Mo2Nb5TaW4 in I4mm by BLYP (remark: doubtful: it includes the strain energy of another functional's geometry) => E_mix (ref. Ta3W2Mo and Nb3W2Mo, both P4/mmm) -0.287 meV atom⁻¹